Simulation summary

HSE06 ΔSCF on r2SCAN+rVV10 geometries gives an Al atom (in CH4AlO; bonded to O and C, and to 2 O of the surface) of the adsorbed product of the step O-AlMe2* + H2O → O-AlMe(OH)* + CH4 (earlier: AlMe3 monomer binds at O-H and loses Me as CH4) on hydroxylated α-Al2O3(0001), with 15.3 bridging OH per nm² (coverage 0.73 per nm²) (remark: not checked against measurements; the product may have lower forms) an Al 2p3/2 chemical shift referenced to Al bonded to 3 C in trimethylaluminum (TMA) vapor of -2.04 eV.